rev-vdW-DF2 gives InGaS<sub>2</sub> in No. 160 a second-order elastic constant C<sub>13</sub> of 11.55 GPa, a second-order elastic constant C<sub>33</sub> of 33.81 GPa, a second-order elastic constant C<sub>44</sub> of 9.71 GPa and a VRH Poisson's ratio of 0.253.